Ti8AlSb2 (C2/m), (100) surface, 13.3 Å film | DFT-PBEsol | electron work function 4.03 eV
PdPtTe₄, (110)-oriented slab, approximately 12 Å thick, indexed in the ordered unit cell, with Se on the outermost Te sites | DFT-r2SCAN | electron work function 4.89 eV